Computed values

- Sr2YSbO6 [R-3]: hybrid DFT (HSE06) volume 14.0 A^3/atom